DFT results

At the harmonic transition-state theory on rev-vdW-DF2 level, the Ru(CH2CHCH2)2* + O* → Ru(CH2CHCH2)(CH2CHCH)* + OH* step on the (0001) surface of Ru (remark: this method missed its lab check on barriers; a lower path, on which other bonds change too, may exist; the barrier may be far too high, as the path may not begin at the reactant's lowest pose) shows a log10 k_fwd (s⁻¹ per site, unit coverages) at 300 °C of -0.3, a log10 k_fwd (s⁻¹ per site, unit coverages) at 400 °C of 1.7 and a log10 of the reverse reaction rate per site in s⁻¹ at unit coverages and 300 °C of 0.6.
At the harmonic transition-state theory on RPBE//rev-vdW-DF2 level, breakdown of CH2CO already adsorbed on iridium (100) into CH2* and CO* shows a log10 k_f(200 °C) in s⁻¹ of 11.8, a log10 k_f(300 °C) in s⁻¹ of 12.3, a log10 k_f(400 °C) in s⁻¹ of 12.6, a log10 of the reverse reaction rate per site in s⁻¹ at unit coverages and 300 °C of 1.5 and a common logarithm of the reaction probability per molecule striking the surface from the gas at 300 °C of 0.0.